compound, space group, functional, result
Y6BiTe5, C2/m, r2SCAN+rVV10, bulk resistivity times mean free path along the axis where the product is largest 18.1 ×10⁻¹⁶ Ω m²
hexagonal LaSc2Cu9, P6_3/mmc, r²SCAN, bulk resistivity times mean free path along the axis where the product is largest 15.5 ×10⁻¹⁶ Ω m²
tetragonal TiCo4Al5, P4/mmm, r²SCAN, bulk resistivity times mean free path along the axis where the product is largest 20.2 ×10⁻¹⁶ Ω m²
orthorhombic CaPdSn4, Cmmm, r²SCAN, bulk resistivity times mean free path along the axis where the product is largest 41.6 ×10⁻¹⁶ Ω m²
Ca2Ni, Cmcm, r²SCAN, bulk resistivity times mean free path along the axis where the product is largest 37.0 ×10⁻¹⁶ Ω m²
rhombohedral Mg2InN, R-3m, r²SCAN, bulk resistivity times mean free path along the axis where the product is largest 71.3 ×10⁻¹⁶ Ω m²
HfNi6Al, P4/mmm, r²SCAN, bulk resistivity times mean free path along the axis where the product is largest 24.9 ×10⁻¹⁶ Ω m²; spin polarisation of the current 9 %
tetragonal Pd15AgSn4, P4/mmm, r²SCAN, bulk resistivity times mean free path along the axis where the product is largest 34.3 ×10⁻¹⁶ Ω m²
hexagonal Ti2Cr3Si, P6_3/mmc, r²SCAN, bulk resistivity times mean free path along the axis where the product is largest 11.3 ×10⁻¹⁶ Ω m²
CuIn2SeS3, P1, r²SCAN, bulk resistivity times mean free path along the axis where the product is largest 57.4 ×10⁻¹⁶ Ω m²; spin polarisation of the current -69 %
orthorhombic Nb12Al3Sn, Pmmm, r²SCAN, bulk resistivity times mean free path along the axis where the product is largest 13.9 ×10⁻¹⁶ Ω m²
orthorhombic CaZn3, Cmcm, r²SCAN, bulk resistivity times mean free path along the axis where the product is largest 15.4 ×10⁻¹⁶ Ω m²
Ca4AuGa, C2/c, r²SCAN, bulk resistivity times mean free path along the axis where the product is largest 32.2 ×10⁻¹⁶ Ω m²
orthorhombic Sr3Mg4Ag4, Immm, r²SCAN, bulk resistivity times mean free path along the axis where the product is largest 22.0 ×10⁻¹⁶ Ω m²
orthorhombic NiPdCu2, Pmmn, r²SCAN, bulk resistivity times mean free path along the axis where the product is largest 14.9 ×10⁻¹⁶ Ω m²
orthorhombic Zr3Rh2PdZnAl2, Amm2, r²SCAN, bulk resistivity times mean free path along the axis where the product is largest 40.0 ×10⁻¹⁶ Ω m²
orthorhombic Rh6Ga5, Immm, r²SCAN, bulk resistivity times mean free path along the axis where the product is largest 14.1 ×10⁻¹⁶ Ω m²
hexagonal La2Ir12P7, P-6, r²SCAN, bulk resistivity times mean free path along the axis where the product is largest 37.6 ×10⁻¹⁶ Ω m²
tetragonal Ba2Au4GeSb3, P-4m2, r2SCAN+rVV10, bulk resistivity times mean free path along the axis where the product is largest 48.7 ×10⁻¹⁶ Ω m²
monoclinic CoPtSe4, C2/m, r2SCAN+rVV10, bulk resistivity times mean free path along the axis where the product is largest 43.5 ×10⁻¹⁶ Ω m²
orthorhombic FePd5Au6, Immm, r²SCAN, bulk resistivity times mean free path along the axis where the product is largest 15.1 ×10⁻¹⁶ Ω m²; spin polarisation of the current 58 %
orthorhombic Ba2LaCu4O8, Cmmm, r²SCAN, bulk resistivity times mean free path along the axis where the product is largest 925 ×10⁻¹⁶ Ω m²
monoclinic Ti2CuAu2, C2/m, r²SCAN, bulk resistivity times mean free path along the axis where the product is largest 35.2 ×10⁻¹⁶ Ω m²
tetragonal MoRhPt, I4mm, r²SCAN, bulk resistivity times mean free path along the axis where the product is largest 18.4 ×10⁻¹⁶ Ω m²
orthorhombic ScCuGe2, Cmcm, r²SCAN, bulk resistivity times mean free path along the axis where the product is largest 33.6 ×10⁻¹⁶ Ω m²
monoclinic Ag5BiSe6, C2/m, r²SCAN, bulk resistivity times mean free path along the axis where the product is largest 59.5 ×10⁻¹⁶ Ω m²
hexagonal Mn4ZnInN2, P-6m2, r²SCAN, bulk resistivity times mean free path along the axis where the product is largest 43.3 ×10⁻¹⁶ Ω m²
tetragonal NbNiRhZn, I-4m2, r²SCAN, bulk resistivity times mean free path along the axis where the product is largest 66.3 ×10⁻¹⁶ Ω m²
triclinic Mn8O13F3, P1, r2SCAN+U, bulk resistivity times mean free path along the axis where the product is largest 484 ×10⁻¹⁶ Ω m²; spin polarisation of the current 100 %
trigonal Cu2MnSbO4, P-3m1, r2SCAN+U, bulk resistivity times mean free path along the axis where the product is largest 253 ×10⁻¹⁶ Ω m²; spin polarisation of the current 97 %
tetragonal BaIr2BP, I4mm, r²SCAN, bulk resistivity times mean free path along the axis where the product is largest 34.7 ×10⁻¹⁶ Ω m²
monoclinic Ag11In9, P2/m, r²SCAN, bulk resistivity times mean free path along the axis where the product is largest 21.1 ×10⁻¹⁶ Ω m²